DFT results

With rev-vdW-DF2, we obtain for NaDyS2 [R-3m] a ΔH_f of -1.95 eV atom⁻¹.
Calculations on ordered CdSn0.5Ge0.5P2 [I-4] with r2SCAN+rVV10 yield a ΔH_f of -0.16 eV atom⁻¹.
Calculations on OV8 [P4_2/mnm] with r2SCAN meta-GGA yield a ΔH_f of -0.55 eV atom⁻¹.
With r2SCAN+rVV10, we obtain for GeHf2 [I4/mcm] a ΔH_f of -0.74 eV atom⁻¹.
Calculations on BiTc2Ti [Fm-3m] with r2SCAN meta-GGA yield a ΔH_f of 0.00 eV atom⁻¹.
Calculations on CaCuSi2 [P2_1/m] with r2SCAN meta-GGA yield a ΔH_f of -0.43 eV atom⁻¹.
With r2SCAN+U, we obtain for AgCrO4 [P-1] a ΔH_f of -1.14 eV atom⁻¹.
With r2SCAN+rVV10, we obtain for Ag2HgS4Si [Pmn2_1] a ΔH_f of -0.41 eV atom⁻¹.
With r2SCAN+U, we obtain for α-MnO4S a ΔH_f of -1.85 eV atom⁻¹. Experimentally, it has a formation enthalpy of -1064 kJ/mol, or -1.838 eV/atom (298 K).
With r2SCAN meta-GGA, we obtain for Gd(CN2)Cl [P21/m] a ΔH_f of -1.37 eV atom⁻¹.
Calculations on CsMgS3Sc [Cmcm] with r2SCAN meta-GGA yield a ΔH_f of -1.85 eV atom⁻¹.
With r2SCAN meta-GGA, we obtain for C4MoZr4 [I4/m] a ΔH_f of -0.77 eV atom⁻¹.
With HSE06 hybrid DFT, we obtain for CaH6RuTb [F-43m] a ΔH_f of -0.64 eV atom⁻¹.
Calculations on LaO6SbTi [P312] with HSE06 hybrid DFT yield a ΔH_f of -2.70 eV atom⁻¹.
Calculations on C2SZr3 [P6_3/mmc] with r2SCAN meta-GGA yield a ΔH_f of -1.38 eV atom⁻¹.
With r2SCAN meta-GGA, we obtain for LiNiZn3 [Cmcm] a ΔH_f of -0.20 eV atom⁻¹.
Calculations on ordered UGa1.5Al0.5 [P6_3/mmc] with r2SCAN meta-GGA yield a ΔH_f of -0.34 eV atom⁻¹.
Calculations on GaHgSbTe [R3m] with r2SCAN meta-GGA yield a ΔH_f of -0.21 eV atom⁻¹.
Calculations on F6PtTl2 [P-3m1] with r2SCAN meta-GGA yield a ΔH_f of -1.86 eV atom⁻¹.
With r2SCAN meta-GGA, we obtain for Ca2Ga3Ge [Pmm2] a ΔH_f of -0.61 eV atom⁻¹.
Calculations on AgLi8 [I4/mmm] with r2SCAN meta-GGA yield a ΔH_f of -0.05 eV atom⁻¹.
Calculations on Br6GdRb3 [C2] with r2SCAN meta-GGA yield a ΔH_f of -2.05 eV atom⁻¹.
With HSE06 hybrid DFT, we obtain for B3O6Sc [C2] a ΔH_f of -2.82 eV atom⁻¹.
With r2SCAN meta-GGA, we obtain for GdHfB4 [P6/mmm] a ΔH_f of -0.82 eV atom⁻¹.